Calculated properties

Ru (space group P6$_3$/mmc), point defect S$_{\mathrm{i}}$, p(H$_2$S) = p(H$_2$) = 1 bar, assuming no compound formation; RPBE on rescaled r2SCAN geometries (remark: not checked against measurements; the small cell strains the interstitial, raising its energy); log₁₀ solubility of S (S/host atomic ratio) at 100 °C: -58.8; log₁₀ solubility of S (S/host atomic ratio) at 400 °C: -34.0; log₁₀ solubility of S (S/host atomic ratio) at 800 °C: -22.4
amorphous indium gallium zinc oxide with an atomic ratio of In:Ga:Zn = 2:1:2, O atom (bonded to 2 In, 1 Ga and 1 Zn; to 1 In, 1 Ga and 2 Zn without the defect; 2.23 Å from the defect) at an O vacancy with one H 3.2 Å away (charge -1; as H on metal; the missing O was bonded to 1 In, 1 Ga and 2 Zn; the metals nearest to the vacant site are Ga at 1.5 Å, In at 1.9 Å, Zn at 2.2 Å, In at 3.0 Å and In at 3.6 Å); LAK on r2SCAN geometries (remark: such values missed their lab check; a learned potential made the glass; metals trap two of the electrons, and in HSE06 such forms are almost never as stable as charge +1); electric quadrupole coupling constant C_Q of the O-17 nucleus: 2.30 MHz
wurtzite AlN (space group P6$_3$mc), point defect Sb$_{\mathrm{N}}$, net spin moment: 2 μB for charge +2, 1 μB for charge +1; HSE06 (remark: the spin is unsure; from an extrapolated curve; such barriers missed their lab check, and real ones can be far lower); classical hole capture barrier at charge +1 from the configuration coordinate diagram: 0.25 eV
Si$_2$N$_2$O glass, reaction Si-N + CH3OH → Si-OCH3 + H-N of one molecule with one Si-N bond, single site selected for low E$_{TS}$, d(Si–N) = 1.73 Å, attacked Si bonded to 1 O + 3 N, leaving N to 3 Si, ∠Si–N–Si = 93° and 156° from this bond; rev-vdW-DF2 on r2SCAN+rVV10 geometries (remark: barely checked against measurements; a learned potential made the glass; other bonds change too; probably about 0.2 eV too low, to judge by coupled cluster on molecules; includes the molecule's move from another atom, where it may react more easily; the attacked bond doesn't fully break; a higher saddle may lie on the way); energy barrier relative to the most stable pre-reaction complex at the bond: 1.06 eV
bare (110) face of InP, N atom (in C6H18N3Sn; bonded to 2 C and Sn, and to In of the surface; one of 2 alike) of reacted Sn(NMe2)4 (split into C6H18N3Sn (on In) and C2H6N (on P)), at a coverage of 0.68/nm²; r2SCAN ΔSCF on r2SCAN+rVV10 geometries (remark: its lab check passed, but had no case like this; other products may be lower); N 1s core ionization energy (relative to the vacuum level of the surface with no adsorbate, calibrated using one experimental peak): 402.97 eV
the gas-phase dissociation CoF(CO)3 → Co(CO)3 + F; CCSD(T)//ωB97X-D3(BJ) (remark: not checked against measurements; some of this molecule's thresholds have a large triples correction; a ground state's spin is unsure; spin-contaminated); bond dissociation energy (BDE) at 0 K: 4.28 eV
reaction Rh(EtCp)(cod)* → Rh(cyclo[CH2CH2CHCHCH2CHCHCH])(EtCp)* + H* on Rh(211) precovered with 7.9 NH per nm², 1.78 nm² cell, cod: 1,5-cyclooctadiene; harmonic transition-state theory on optB88-vdW//rev-vdW-DF2 (remark: the same calculation in rev-vdW-DF2 missed its lab check on clean surfaces' barriers; any barrier to entering the layer is left out; may be too fast, as any rise to the separated fragments isn't counted); log10 of the reactive sticking probability at 300 °C, assuming no blocking by the layer: -4.2
ring-opening reaction of cyclo[CCCH$_2$CHCCCHCH]* to adsorbed CCH$_2$CHCCCHCHC over Ir(100); optB88-vdW//rev-vdW-DF2 (remark: not checked against measurements); reaction energy E$_{rxn}$, non-interacting separate adsorbates: -0.79 eV